First-principles data

Task: estimate the HISS result for a (110) film of Ca3SnSe4 (about 12 Å thick ({100} on the underlying cubic axes)).
Answer: calculated direct gap Eg,dir 1.890 eV

Task: estimate the DFT-HSE06 result for a (10-10)-oriented PbZnF6 surface (space group R-3) (7.6-Å-thick slab).
Answer: calculated band-gap energy 2.7 eV

Task: estimate the DFT-PBEsol result for Co3RuCu2Al6 (space group I4mm) (remark: doubtful: the average over energy may be far from the value at the Fermi level itself, and can even change the other way).
Answer: density of electronic states g(E) within roughly 0.4 eV on either side of the Fermi level 0.399 states/eV per atom

Q: What does DFT-HSE06 give for a (110)-oriented Sn2OFBr surface (space group Cmme) (7.7-Å-thick slab)?
A: The calculated direct gap Eg,dir is 2.617 eV.

Task: estimate the DFT-HSE06 result for a tungsten dopant on a tantalum site in Al5Ni2Ta (space group I4/mmm) (1-in-5 replacement).
Answer: density of electronic states g(E) within roughly 0.4 eV on either side of the Fermi level 0.241 states/eV per atom

Q: What does DFT-PBEsol give for neutral zirconium on the germanium site in Cu2Zr2GeSiSb2 (space group P-4m2) (32-atom supercell, elemental reference states)?
A: The energy of formation is 2.0 eV.

Task: estimate the BEEF-vdW result for In4AsSb3 (space group C2/m).
Answer: density of electronic states g(E) within roughly 0.2 eV on either side of the Fermi level 0.604 states/eV per atom

Q: What does DFT-PBEsol give for a neutral Sn vacancy in Zr6Sn2O (space group P4/mnc) (36-atom cell, from the pure elements)?
A: The energy of formation is 4.0 eV.

Q: What does SOGGA11 give for a calcium dopant on a scandium site (next to 6 Cl) in NiSc7Cl12 (space group R-3) (1-in-14 replacement)?
A: The net magnetic moment of the simulation cell (spin only) is 0.998 μB and the maximum site-projected spin moment is 0.501 μB.

Task: estimate the DFT-PBEsol result for a (100)-oriented SnLaSe surface (space group P4/nmm) (4.2-Å-thick slab).
Answer: E_surf 0.7 J m⁻²

Q: What does HSE06@PBE give for the (11-20) surface of Ca2NBr (space group R-3m) (7.3 Å film)?
A: The calculated direct gap Eg,dir is 2.113 eV.

Task: estimate the GAM result for a (100)-oriented ZnAuNi2 surface (space group Pmmn) (6.4-Å-thick slab).
Answer: density of electronic states g(E) within roughly 0.2 eV on either side of the Fermi level 1.030 states/eV per atom

Q: What does DFT-HSE06 give for a neutral lead vacancy defect (site 2 of 4) in Pb7STe6 (space group P-1) (28-atom supercell, elemental reference states) (remark: doubtful: it includes the strain energy of another functional's geometry)?
A: The energy of formation is 2.5 eV.

Task: estimate the vdW-DF3-opt2 result for a (100)-oriented AuKBr3 surface (space group C2/m) (21.5-Å-thick slab).
Answer: CBM depth below vacuum 5.1 eV

Task: estimate the r2SCAN+SOC result for a palladium dopant on a platinum site (site 2 of 3) in Cu3Pt5 (space group R-3m) (x_Pd = 20%).
Answer: density of electronic states g(E) within roughly 0.4 eV on either side of the Fermi level 0.656 states/eV per atom

Q: What does HLE17 give for a sheet of SnPt3S8 (space group P2/m) (2 layers)?
A: The VBM depth below vacuum is 7.7 eV.